Computed values

Task: estimate the PET-OMat-S+D3(BJ) (machine-learned potential) result for gadolinium incorporated on the calcium sublattice in Ca2SnO4 (Pbam) (1 in 8).
Answer: substitution energy E_sub -0.22 eV

Task: estimate the vdW-DF-cx result for Sr6Sn2O (P-3m1) (remark: doubtful: the average over energy may be far from the value at the Fermi level itself, and can even change the other way).
Answer: D(E) averaged from about 0.4 eV below to about 0.4 eV above EF 0.317 states/eV per atom

Q: What does DFT (r2SCAN) give for a neutral Al-on-Sb antisite (site 3 of 3) in Ga6AlAsSb6 (Imm2) (28-atom cell)?
A: The average outward relaxation of the first-neighbor shell around the defect is -0.106 Å and the largest host-atom relaxation distance is 0.151 Å.

Q: What does PBEsol+DMFT give for tantalum incorporated on the vanadium sublattice (site 2 of 2) in V4MnIr5 (P4/mmm) (25% Ta)?
A: The largest long-lived d-shell local moment in the paramagnetic state is 3.111 μB and the max. instantaneous d moment is 3.380 μB.

Task: estimate the optB88-vdW result for a (110) slab of TiPd2In (Fm-3m) (9.0 Å film) (remark: doubtful: it includes the strain energy of another functional's geometry).
Answer: surface formation energy 1.41 J m-2

Q: What does DFT-LDA give for MgIn3Ga2O8 (Imm2) (remark: doubtful: it includes the strain energy of another functional's geometry)?
A: The ΔE_mix vs. F-43m MgGa5O8 and F-43m MgIn5O8 is 13.15 meV atom⁻¹.

Task: estimate the DFT (r2SCAN) result for a (010) slab of Ag2CuAl4 (Imm2) (5.8 Å film) (remark: doubtful: the cell's symmetry or starting geometry may have kept it from a lower structure).
Answer: surface formation energy 1.13 J m-2

Q: What does rVV10 give for a neutral selenium-on-molybdenum antisite (site 2 of 3) in TaMo3Se7Te (P3m1) (36-atom cell)?
A: The D(E) averaged from about 0.4 eV below to about 0.4 eV above EF is 0.367 states/eV per atom.

Task: estimate the DFT (PBEsol) result for the (11-20) surface of CsZnAs (P-6m2) (10.6 Å film).
Answer: EA 2.39 eV

Q: What does MACE-MPA-0 (machine-learned potential) give for a neutral copper-on-rhodium antisite (site 2 of 5) in Rh14CuAl (P4/mmm) (32-atom cell, from the pure elements)?
A: The formation energy E_f is 0.53 eV.

Task: estimate the DFT (PBEsol) result for the (100) surface of ThIrSi3 (I4mm) (8.5 Å film).
Answer: surface formation energy 1.51 J m-2

Task: estimate the hybrid DFT (HSE06) result for ordered Sn2.5Si0.5N4 (Pm).
Answer: cell volume per atom 15.2 Å³ per atom